Computed values

We ran r2SCAN+rVV10 on Hf(NEt2)4 adsorbed on Si(100)-(2×1), with one OH and one H on each dimer, and every OH on the same side of the row (coverage 0.42 per nm², reacted: HfC16H41N4 (with H from the surface, on O)) (remark: not checked against measurements; other products may be lower) and found that its reactive adsorption energy from the gas (negative if exothermic) is -2.05 eV.
We ran ωB97M-V//r2SCAN+rVV10 on SiCl4 adsorbed on a fluorinated α-Al2O3(1-102) surface bearing 8.2 terminal F/nm² and 8.2 bridging F/nm² (coverage 0.82 per nm², reacted: split into SiCl3 (on F) and Cl (on Al), 1 Si-Cl bond opened) (remark: not checked against measurements; the surface is metastable, as it has a lower form; other products may be lower) and found that its reactive adsorption energy from the gas (negative if exothermic) is -1.97 eV.
We ran HSE06-D3//r2SCAN+rVV10 on HF adsorbed on AlN(0001), with NH2 on three in four of the top Al atoms and NH3 on the rest (coverage 1.00 per nm², reacted: split into F (on Al) and H (on N), 1 F-H bond opened) (remark: not checked against measurements; the slab has an unscreened polarization field; other products may be lower) and found that its reactive adsorption energy from the gas (negative if exothermic) is -1.48 eV.
When SiMe2Cl2 adsorbed on hydroxylated monoclinic HfO2(-111), with 2.3 terminal OH and 2.3 bridging OH per nm² (coverage 0.76 per nm², reacted: split into SiC2H6Cl (on Hf and O) and Cl (on Hf), 1 Si-Cl bond opened) is calculated with HSE06-D3//r2SCAN+rVV10 (remark: not checked against measurements; other products may be lower), the reactive adsorption energy from the gas (negative if exothermic) is -2.45 eV.
We ran r2SCAN+rVV10 on atomic Cl adsorbed on α-cristobalite SiO2(101) with 4.9 Si-H per nm² (coverage 0.61 per nm², reacted: on 1 Si, H came loose from the slab, and in the surface 1 Si-H bond opened) (remark: not checked against measurements; other products may be lower) and found that its reactive adsorption energy from the gas (negative if exothermic) is -1.00 eV.
We ran r2SCAN+rVV10 on MoOCl4 on clean RuO2(110) (coverage 0.85 per nm², reacted: split into MoOCl3 (on O and Ru) and Cl (on Ru), 1 Mo-Cl bond opened) (remark: this method missed its lab check; the slab's magnetism is unchecked; the slab's magnetism is probably much exaggerated; other products may be lower) and found that its reactive adsorption energy from the gas (negative if exothermic) is -3.42 eV.
When SiCl4 adsorbed on bare θ-TaN(0001), ending in Ta (coverage 1.12 per nm², reacted: split into SiCl (on Ta) and 3 × Cl (on Ta), 3 Si-Cl bonds opened) is calculated with r2SCAN+rVV10 (remark: this method missed its lab check; the surface is metastable, as it has a lower form; other products may be lower), the reactive adsorption energy from the gas (negative if exothermic) is -7.72 eV.
When adsorbed GeCl4 on unpassivated Ge(100) with a p(2×2) buckled-dimer reconstruction (coverage 0.78 per nm², reacted: split into GeCl2 (on Ge) and 2 × Cl (on Ge), 2 Ge-Cl bonds opened) is calculated with RPBE-D3//r2SCAN+rVV10 (remark: the same calculation in r2SCAN+rVV10 missed its lab check; other products may be lower), the reactive adsorption energy from the gas (negative if exothermic) is -2.65 eV.